DFT results

At the r²SCAN+rVV10 level, FeTa₂S₆ in Cm shows a Fe-projected mean phonon frequency of 265 1/cm, a Ta-projected mean phonon frequency of 153 1/cm and a S-projected mean phonon frequency of 304 1/cm. At the r2SCAN level, ZnAlCrS4 in Imma shows a Zn-projected mean phonon frequency of 151 1/cm, an Al-projected mean phonon frequency of 285 1/cm, a Cr-projected mean phonon frequency of 242 1/cm and a S-projected mean phonon frequency of 279 1/cm. According to r2SCAN, magnesium orthovanadate in R3̄m has a Mg-projected mean phonon frequency of 309 1/cm, a V-projected mean phonon frequency of 417 1/cm and an O-projected mean phonon frequency of 463 1/cm. At the r²SCAN+rVV10 level, SrYScTe4 in P2/m shows a Sr-projected mean phonon frequency of 107 1/cm, an Y-projected mean phonon frequency of 134 1/cm, a Sc-projected mean phonon frequency of 174 1/cm and a Te-projected mean phonon frequency of 98 1/cm. At the r2SCAN level, Hf₃O₃N₂ in Cm shows a Hf-projected mean phonon frequency of 165 1/cm, an O-projected mean phonon frequency of 438 1/cm and a N-projected mean phonon frequency of 563 1/cm. According to r²SCAN+rVV10, Na₄CdP₂ in R3̄m has a Na-projected mean phonon frequency of 150 1/cm, a Cd-projected mean phonon frequency of 95 1/cm and a P-projected mean phonon frequency of 215 1/cm. According to r²SCAN+rVV10, GeI2 in P63mc has a Ge-projected mean phonon frequency of 94 1/cm and an I-projected mean phonon frequency of 75 1/cm. At the r2SCAN level, lanthanum nickel borocarbide in I4/mmm shows a La-projected mean phonon frequency of 126 1/cm, a Ni-projected mean phonon frequency of 186 1/cm, a B-projected mean phonon frequency of 533 1/cm and a C-projected mean phonon frequency of 596 1/cm. At the r²SCAN+rVV10 level, Mg₂SiSe₄ in I4̄2m shows a Mg-projected mean phonon frequency of 245 1/cm, a Si-projected mean phonon frequency of 373 1/cm and a Se-projected mean phonon frequency of 140 1/cm. At the r2SCAN level, tetragonal ZrOS in P4/nmm shows a Zr-projected mean phonon frequency of 201 1/cm, an O-projected mean phonon frequency of 466 1/cm and a S-projected mean phonon frequency of 277 1/cm. According to r²SCAN+U, KMnCl₃·2H₂O in P1̄ has a K-projected mean phonon frequency of 97 1/cm, a Mn-projected mean phonon frequency of 159 1/cm, an O-projected mean phonon frequency of 380 1/cm, a H-projected mean phonon frequency of 1648 1/cm and a Cl-projected mean phonon frequency of 141 1/cm. At the r²SCAN+U level, β-manganese(II) tetraborate shows a Mn-projected mean phonon frequency of 205 1/cm, a B-projected mean phonon frequency of 835 1/cm and an O-projected mean phonon frequency of 607 1/cm. According to r²SCAN+rVV10, Cs2Pb2O3 in I213 has a Cs-projected mean phonon frequency of 71 1/cm, a Pb-projected mean phonon frequency of 102 1/cm and an O-projected mean phonon frequency of 293 1/cm. According to r2SCAN, Mn₅C₂ in C2/c has a Mn-projected mean phonon frequency of 221 1/cm and a C-projected mean phonon frequency of 457 1/cm. According to r²SCAN+rVV10, Bi₄Te₃S₃ in R3m has a Bi-projected mean phonon frequency of 73 1/cm, a Te-projected mean phonon frequency of 101 1/cm and a S-projected mean phonon frequency of 174 1/cm. At the r2SCAN level, Ag₃Sn₂Ge₃P₆ in I4̄3m shows an Ag-projected mean phonon frequency of 84 1/cm, a Sn-projected mean phonon frequency of 113 1/cm, a Ge-projected mean phonon frequency of 193 1/cm and a P-projected mean phonon frequency of 290 1/cm.